compound & space group & case & functional & remark & electronic DOS in a window of about ±0.2 eV centered on the Fermi energy [states/eV per atom] \\
\hline
MoPt$_{4}$Rh$_{4}$ & I4/mmm & (100) surface, d$_{slab}$ = 8.2 Å & HSE & - & 0.819 \\
AgAl$_{3}$Cu & P$\bar{3}$m1 & (10$\bar{1}$0) surface, d$_{slab}$ = 11.0 Å & GGA-PBEsol & doubtful & 0.383 \\